Calculated properties

compound & symmetry & theory & remark & result \\
\hline
AgIn₃Mg₃Pd₂ & P6̄2m, no. 189 & DFT-PBE & - & density 6.91 g cm⁻³; energy relative to the most stable decomposition products 30 meV/atom; atomization energy per atom 2.74 eV/atom; DOS(EF) 0.35 per eV per atom \\
Cl₃K₂Tl & Cmmm, no. 65 & r2SCAN+rVV10 & without LO-TO splitting & maximum zone-center phonon frequency (no LO-TO splitting) 163 cm⁻¹ \\
Ca₂Pd & I4/mmm, no. 139 & r2SCAN+rVV10 & - & formation energy from the elements -0.5 eV/atom \\
Pt₂Zn & I4/mmm, no. 139 & DFT-r2SCAN & - & magnetic moment per atom 0.0 μB per atom \\
AuInTi₆ & Pm3̄, no. 200 & DFT-PBEsol & - & calculated band-gap energy 0.0 eV \\
Ba₂CaF₈Pb & P4/mmm, no. 123 & DFT-r2SCAN & - & formation energy from the elements -3.8 eV/atom \\
Ho₂O₇Zr₂ & Fd3̄m, no. 227 & DFT-r2SCAN & without LO-TO splitting & maximum zone-center phonon frequency (no LO-TO splitting) 783 cm⁻¹ \\
BeRbS₃Y & Cmcm, no. 63 & DFT-HSE06 & - & calculated band-gap energy 3.5 eV \\
ordered AuBr₀.₅Cl₀.₅ & I4₁md, no. 109 & r2SCAN+rVV10 & - & formation energy from the elements -0.2 eV/atom \\
HAsO2 & Pc & r2SCAN+D4 & - & formation energy from the elements -1.2 eV/atom \\
Cd₂O₄Si & I4̄, no. 82 & DFT-HSE06 & - & magnetic moment per atom 0.0 μB per atom \\
ITeY & Pmmn, no. 59 & r2SCAN+rVV10 & - & magnetic moment per atom 0.0 μB per atom \\